Simulation summary

crystal  system  method  remark  zero-point energy correction to the pre-reaction complex energy (relative to the free gas and the empty glass) [eV]  ZPE correction to the TS energy (relative to the gas-phase molecule and the empty glass) [eV]  zero-point vibrational energy correction to the reaction energy (isolated molecule and bare glass as reactants) [eV]
GeSe2 in the amorphous state  reaction Ge-Se + H2S → Ge-SH + H-Se of one molecule with one Ge-Se bond, at one 2.36 Å bond picked as typical, with the attacked Ge bonded to 4 Se, and the leaving Se to 2 Ge at an angle of 102° to the bond  r2SCAN+rVV10  a learned potential made the glass  0.08  0.01  0.05